Simulation summary

scalar-relativistic r²SCAN run on neutral Mo atom interacting with a neutral Rh atom in vacuum, lowest electronic state found, spin-unrestricted finished: net unpaired electron count at an internuclear distance of 0.3 Å = 1, net unpaired electron count at an internuclear distance of 0.35 Å = 3, net unpaired electron count at an internuclear distance of 0.4 Å = 1, net unpaired electron count at an internuclear distance of 0.5 Å = 3, net unpaired electron count at an internuclear distance of 0.6 Å = 5, net unpaired electron count at an internuclear distance of 0.8 Å = 3
scalar-relativistic ωB97M-V run on neutral Ba atom interacting with a neutral Tl atom in vacuum, lowest electronic state found, spin-unrestricted (remark: unlike r2SCAN's) finished: net unpaired electron count at an internuclear distance of 0.8 Å = 5, net unpaired electron count at an internuclear distance of 1 Å = 3, net unpaired electron count at an internuclear distance of 2.2 Å = 1
scalar-relativistic r²SCAN run on neutral Cd atom interacting with a neutral Re atom in vacuum, lowest electronic state found, spin-unrestricted finished: net unpaired electron count at an internuclear distance of 1.8 Å = 3, net unpaired electron count at an internuclear distance of 2 Å = 5, net unpaired electron count at an internuclear distance of 2.2 Å = 5, net unpaired electron count at an internuclear distance of 2.4 Å = 5, net unpaired electron count at an internuclear distance of 2.6 Å = 5, net unpaired electron count at an internuclear distance of 2.8 Å = 5
scalar-relativistic PBE0 run on an isolated pair of neutral Co and Ag atoms, lowest electronic state found, spin-unrestricted (remark: unlike r2SCAN's) finished: net unpaired electron count at an internuclear distance of 1.4 Å = 4
scalar-relativistic CCSD(T) run on an isolated pair of neutral Mg and Re atoms, lowest electronic state found, spin-unrestricted (remark: unlike r2SCAN's) finished: net unpaired electron count at an internuclear distance of 1 Å = 3, net unpaired electron count at an internuclear distance of 2 Å = 5
scalar-relativistic r²SCAN run on neutral Na atom interacting with a neutral Rb atom in vacuum, lowest electronic state found, spin-unrestricted finished: net unpaired electron count at an internuclear distance of 0.2 Å = 2, net unpaired electron count at an internuclear distance of 0.25 Å = 2, net unpaired electron count at an internuclear distance of 0.7 Å = 2, net unpaired electron count at an internuclear distance of 0.8 Å = 2, net unpaired electron count at an internuclear distance of 0.9 Å = 0.00, net unpaired electron count at an internuclear distance of 1 Å = 0.00
scalar-relativistic r²SCAN run on neutral Rb atom interacting with a neutral Xe atom in vacuum, lowest electronic state found, spin-unrestricted (remark: spin-contaminated, so the true ground state's may differ) finished: net unpaired electron count at an internuclear distance of 1.5 Å = 1
scalar-relativistic r²SCAN run on an isolated pair of neutral Y and Xe atoms, lowest electronic state found, spin-unrestricted finished: net unpaired electron count at an internuclear distance of 0.35 Å = 3, net unpaired electron count at an internuclear distance of 0.4 Å = 1, net unpaired electron count at an internuclear distance of 0.45 Å = 1, net unpaired electron count at an internuclear distance of 0.5 Å = 3, net unpaired electron count at an internuclear distance of 0.6 Å = 1, net unpaired electron count at an internuclear distance of 0.7 Å = 1